DFT results

Task: estimate the PBE+D3(BJ) result for MgZnLa4O8 [Cmmm] (remark: doubtful: it includes the strain energy of another functional's geometry).
Answer: excess enthalpy over a mechanical mixture of I4/mmm MgLa2O4 and I4/mmm ZnLa2O4 1.407 meV atom⁻¹